Mo5CrN6 in C2/m, -1% biaxial strain in the (001) plane / PBEsol / lattice constant a: 14.45 Å / lattice constant b: 2.784 Å / lattice constant c: 5.591 Å / density: 9.093 g/cm³ / mean distance to the nearest neighbour: 2.099 Å / shortest distance from Mo to its first shell of neighbours: 2.103 Å
ordered Mg0.75Zn0.25O in Pm-3m, no. 221, ε_biax = +0.8% in the (001) plane / LDA / volume: 9.4 Å³ per atom
PdNiGe2 in Pmc21, no. 26 / PBEsol (remark: doubtful: it includes the strain energy of another functional's geometry) / energy of formation: -0.38 eV per atom
CdZn3S4 in P3m1 / PBEsol (remark: without LO-TO splitting) / top optical phonon: 341 cm⁻¹
MgTa11Si8 in P4/m, no. 83 / optB88-vdW (remark: doubtful: it includes the strain energy of another functional's geometry) / energy of formation: -0.39 eV per atom
tetragonal yttrium oxychloride, ε_biax = +3% in the (110) plane / rVV10 / theoretical band gap: 4.72 eV
AgTaO3 in Pm-3m / r2SCAN / theoretical smallest direct gap: 2.629 eV
TaWMo2Se8 in Pmm2, +2.4% biaxial strain in the (010) plane / PBE+D3(BJ) / energy relative to the unstrained cell: 14.85 meV/atom / mean in-plane stress, positive in tension: 4.798 GPa
Y2ScAlO6 in I4/m, no. 87 / PBEsol (remark: doubtful) / hole mass (harmonic mean over directions): 1.050 m_e
ordered MoS0.25Se1.75 in Pm, no. 6, ε_biax = +3% in the (001) plane / PBE+D3(BJ) / hole mass (harmonic mean over directions): 0.739 m_e
In2GaAs3 in Imm2, no. 44 / LDA / bulk modulus: 64 GPa
ordered MgSe0.75Te0.25 in P3m1, no. 156 / PBE / hole mass (harmonic mean over directions): 0.519 m_e
HfZrGe2O8 in I-4, +1% uniaxial strain along [110], other dimensions held / PBE (remark: doubtful) / mean electron mass: 0.80 electron masses
hexagonal lanthanum oxysulfide, +2.4% biaxial strain in (11-20), no Poisson relaxation / optB88-vdW (remark: doubtful: the differences between the cells may be largely numerical noise or rounding; without LO-TO splitting) / top optical phonon: 394 cm⁻¹
La2NiMnS6 in Fm-3m, no. 225 / PBEsol / net moment: 0.34 μB per atom
TaNb2P3 in I4/mmm, no. 139 / r2SCAN / volume: 16.2 Å³ per atom